First-principles data

Crystal	System	Theory	Remark	O K-edge σ_abs at peak 1 of 3 [Mb]	σ_peak (O K-edge, 2nd of 3 peaks) [Mb]	σ_peak (O K-edge XAS, peak 3 of 3) [Mb]
amorphous InGaZnO4	O atom (neighbours Ga at 1.93 Å (which has 4 O), Zn at 1.98 Å (5 O), Zn at 2.14 Å (4 O), In at 2.15 Å (6 O)), defect-free, quenched sample 3, 1 eV broadening, energy scale calibrated to ZnO's measured peak	r2SCAN with half a core hole	not checked against measurements; a learned potential made the glass	1.50	0.90	0.49